DFT results

crystal & system & theory & remark & subl. entropy (298 K, 1 bar) [J/(mol K)] \\
\hline
solid C16H36N2O2Sb2 (SMILES CC(C)(C)[O][Sb]12=[Sb]([O]C(C)(C)C)([N]1C(C)(C)C)[N]2C(C)(C)C) & P21/c phase, molecular solid, 2 formula units in each primitive cell & rev-vdW-DF2 & this method missed its lab check on differences between like compounds; probably too high, as the crystal has no thermal expansion or disorder & 242 \\
solid Re(C10H8N)(CO)3 (C10H8N has SMILES C1=C[N-]C(=C2C=CC=C2)C=C1) & P21/c phase, molecular solid, 4 formula units in each primitive cell & rev-vdW-DF2 & this method missed its lab check on differences between like compounds; probably too high, as the crystal has no thermal expansion or disorder; a very soft mode may overstate the entropy and pressure & 247 \\
solid Cr(C10H9)2 (C10H9 has SMILES Cc1cc2cccc[c-]2c1) & P21/c phase, molecular solid, 2 formula units in each primitive cell & rev-vdW-DF2 & this method missed its lab check on differences between like compounds; probably too high, as the crystal has no thermal expansion or disorder & 226 \\
sublimation In2(mmp)2(Me)4(s) → In2(mmp)2(Me)4(g) & P21/c phase, molecular solid, 2 formula units in each primitive cell & rev-vdW-DF2 & this method missed its lab check on differences between like compounds; probably too high, as the crystal has no thermal expansion or disorder & 242 \\
solid C9H20BN (SMILES [BH3-][N+]12CCCCC1CCCC2) & Pnma molecular crystal, 4 f.u. per primitive cell & rev-vdW-DF2 & this method missed its lab check on differences between like compounds; probably too high, as the crystal has no thermal expansion or disorder & 194 \\
sublimation Zn4(C5H9O2)4(Et)4(s) → Zn4(C5H9O2)4(Et)4(g) (C5H9O2 has SMILES [O-]CC1CCCO1) & I41/a phase, molecular solid, 2 formula units in each primitive cell & rev-vdW-DF2 & this method missed its lab check on differences between like compounds; probably too high, as the crystal has no thermal expansion or disorder & 288 \\